Computed values

crystal  space group  system  functional  remark  theoretical band gap [eV]
tetragonal CaAg2SnSe4  #82  -  evGW0@r2SCAN  -  1.6
Zn2CdHgS3Se  Pm  +2.4% biaxial strain in the (001) plane  HSE  -  1.5
Cs2SrZnBr6  Fm-3m  -  HSE  -  4.1
tetragonal MnOsAl  #129  -2% strain applied along the [100] axis  r²SCAN  -  0.0
Fr4AgBr3  Cmmm  -  r2SCANh  -  2.5
hexagonal SnFe3Ge2  #191  -0.5% strain applied along the [11-20] axis  DFT-LDA  -  0.0
monoclinic Na2MoO2S2  #15  -  HSE  doubtful: it relaxed to a cell whose proportions differ from the given one's by over 8%  3.0
triclinic Zr2S4Br3Cl  #1  -  HSE06+D3(BJ)  -  2.3
trigonal Ga9NAs8  #157  biaxially strained by +1.6% in the (10-10) plane  HSE  -  0.2
monoclinic Sr2LuWO6  #12  -  HSE  -  0.0
rhombohedral Cu2TeI6  #148  -  DD-RSH-CAM  -  2.2
tetragonal Zn3AgCu2  #123  -  DFT-LDA  -  0.0
orthorhombic PbSi7C2Ge6  #44  -  TPSS  -  0.0
KLaHgBr6  P312  at 1 GPa  HSEsol  -  3.3
MgCdZn4Te6  P3m1  -  HSEsol  -  1.8
monoclinic ScGa3Se4Te2  #5  -  HSE12s  -  0.0